Simulation summary

Crystal; Case; Functional; Remark; Interface distance d_int between TaN and the bottom RuAl [Å]; Shortest Al-N distance across the bottom TaN/RuAl interface [Å]; Shortest Ru-N distance across the bottom TaN/RuAl interface [Å]
the CsCl-type RuAl(110) / 7 atomic planes of N-terminated rock-salt TaN(111) / CsCl-type RuAl(110) junction; listed from the bottom up, matched at 8:12:8 surface cells, strained by up to 3%, each crystal's close-packed rows turned from the last one's by 7° then 7°; r2SCAN; "an idealized interface; a layer is distorted or partly rebuilt"; 2.86; 3.08; 3.30